HSE predicts that monoclinic Lu2O3 (space group C2/m) has an a-axis lattice constant of 13.79 Å, a b-axis lattice constant of 3.399 Å and a c-axis lattice parameter of 8.439 Å.